Computed values

Task: estimate the HSE06 on r2SCAN geometries result for a Zn atom (neighbours O at 1.91, 1.96 and 2.07 Å; H at 1.59 Å; nearest metal Zn at 2.85 Å; 1.59 Å from the defect) at an O vacancy holding one H (charge -1; as H on metal; the missing O was bonded to 1 Ga and 2 Zn; nearest metals Zn at 1.6 Å, Ga at 1.7 Å, Zn at 2.1 Å, Zn at 2.8 Å and Zn at 3.7 Å) in amorphous InGaZnO₄ with a low mass density of 5.24 g cm⁻³ (remark: such values missed their lab check; a learned potential made the glass; it may ionize in a larger cell; metals trap two of the electrons, and in HSE06 such forms are almost never as stable as charge +1).
Answer: C_Q (e²qQ/h) of ⁶⁷Zn 21.8 MHz and asymmetry parameter of the nuclear quadrupole interaction 0.12